Simulation summary

hybrid DFT (HSE06) predicts that Ti6Nb3FeRu2 in Cmmm has a V/N of 15.6 A^3/atom.